Computed values

According to PET-MAD-S 1.6 (machine-learned potential), ordered Sc<sub>0.25</sub>In<sub>0.75</sub>N (#221) (remark: without LO-TO splitting) has a highest zone-center phonon frequency of 502 cm⁻¹.